Q: What does r2SCAN+rVV10 give for the ligand transfer O* + BF3 → O-BF2* + F*, which hands F to a top Mg atom (originally bonded to 5 O) on MgO(100) at zero adsorbate coverage (cell area 1.41 nm²)?
A: The bond length of the newly formed F–Mg bond in the product state is 2.02 angstrom and the bond length of the newly formed B–O bond in the product state is 1.34 angstrom.